Calculated properties

DD-RSH-CAM run on Al2GaAs3 (R3) finished: computed smallest direct gap = 1.991 eV
r²SCANh run on BeGe₂MgP₄ (I4̄) finished: computed smallest direct gap = 2.087 eV